1. Pb5CdS4Se2 (space group C2/m): SevenNet-l3i5 (machine-learned potential) min. optical phonon freq. at Γ (imag. as negative) -25.90 cm^-1
2. zinc aluminate spinel, biaxially strained by +1.2% in the (001) plane: DFT-LDA (remark: doubtful) harmonic mean of the directional hole effective masses 0.904 m_0